DFT results

| Compound | Symmetry | Case | Functional | Remark | Result | experiment |
|---|---|---|---|---|---|---|
| Mg2Pt | I4/mcm | (101) surface, 14.7 Å film | DFT-PBEsol | - | E_vac − EF 3.87 eV | - |
| SeSn₃Te₂ | No. 164 | P substituting for Se, 1/4 substitution | WC | doubtful: it includes the strain energy of another functional's geometry | ΔE_sub 1.05 eV | - |
| ClHLu | - | C substituting for H in a sheet, 1/8 substitution | hybrid DFT (HSE06) | doubtful: the run may have ended in a false, metastable or unconverged electronic or spin state | theoretical gap between the highest occupied and lowest unoccupied levels 0.439 eV | - |
| AgAu₁₅Hf₁₆In₁₆ | No. 217 | - | PBE0 | - | theoretical widest gap in the density of states around EF 1.203 eV; theoretical gap between the highest occupied and lowest unoccupied levels 1.203 eV | - |
| Sc3Rh2In3 | P-62m | Ag substituting for Rh, 1 in 6 | DFT (r2SCAN) | - | lattice constant a 7.434 Å; c-axis length 3.355 Å; doped-site bond distance d_avg, averaged over the 11 nearest neighbours 3.000 Å; relative variation of the volume per atom 1.929 % | - |
| Li3CeSb2 | P-3m1 | (10-10) surface, 7.9 Å film | DFT (r2SCAN) | - | EA 3.21 eV | - |
| KPrTe₂ (112̄0) surface | No. 166 | 4.6-Å-thick slab | HSE06+SOC | - | theoretical band gap 2.63 eV | - |
| Eu₂O₅Ti₂ | No. 123 | - | DFT (r2SCAN) | - | density of states within about 0.4 eV of the Fermi energy 1.265 states/eV per atom; spin polarization near EF 81.61 %; largest local magnetic moment (spin contribution) 6.822 μ_B | - |
| Sc6Te5BrS6 | P-1 | far pair | DFT (LDA) | - | density of states within about 0.4 eV of the Fermi energy 0.330 states/eV per atom | - |
| Cr₂GaO₈Rb | No. 12 | K substituting for Rb, 1/4 substitution | DFT-PBEsol | - | theoretical widest gap in the density of states around EF 2.345 eV; theoretical gap between the highest occupied and lowest unoccupied levels 2.345 eV | - |
| NpSe3 | P21/m | sheet, 2 layers | rVV10+SOC | - | density of states within about 0.2 eV of the Fermi energy 0.694 states/eV per atom; largest local magnetic moment (spin contribution) 2.981 μ_B; maximum on-site orbital magnetic moment (absolute value) 2.866 μ_B | - |
| rutile titania | - | Br substituting for O, 1/32 substitution | HISS | doubtful: the cell isn't fully relaxed | theoretical widest gap in the density of states around EF 2.403 eV; theoretical gap between the highest occupied and lowest unoccupied levels 2.403 eV; total spin magnetic moment of the cell 1 μ_B; largest local magnetic moment (spin contribution) 0.754 μ_B | undoped TiO2 (rutile, P42/mnm): band gap = 3.05 eV (298 K) |